DFT results

PET-OMAD-S (machine-learned potential) run on cadmium germanium nitride (space group No. 156) finished: mean atomic volume = 13.4 Å3/atom
DFT-HSE06 run on ordered In0.5Ga0.5As (space group No. 156), neutral As interstitial (As_{i}), supercell of 36 atoms (remark: doubtful) finished: calculated maximum gap around the Fermi energy = 0.255 eV, calculated energy gap between occupied and unoccupied states = 0.255 eV, total spin magnetic moment of the cell = 1.008 μB [measured: In0.5Ga0.5As (alloy, F-43m): band gap = 0.72 eV (polycrystal, 300 K, direct, n = 5e16 to 2.5e18 cm-3, photoconductivity)]
DFT-PBE run on In2SbBi (11-20) surface (space group No. 160), film thickness 7.2 Å finished: E_vac − E_CBM = 4.14 eV
DFT-r2SCAN run on body-centered cubic potassium metal (110) surface, film thickness 7.4 Å finished: DOS near E_F (about ±0.2 eV) = 0.751 states/eV per atom
DFT-r2SCAN run on dhcp palladium (space group No. 194), neutral H interstitial (H_{i}), supercell of 36 atoms finished: maximum host-atom displacement = 0.027 Å
PET-OMat-S (machine-learned potential) run on CuTlSe2 (space group I-42d), (110) surface, 4.1 Å film finished: surface energy = 0.24 J/m^2
DFT-PBE run on ZnMgSi2N4 (space group No. 4), C-on-N substitution (CN) (site 4 of 4), dopant: C, 6.25% finished: total spin magnetic moment of the cell = 0.997 μB, maximum local spin moment = 0.317 μB
AM05 run on lithium orthotitanate (space group No. 63), vanadium-on-Ti substitution, substituted fraction x = 1/4 finished: total spin magnetic moment of the cell = 1 μB, maximum local spin moment = 0.859 μB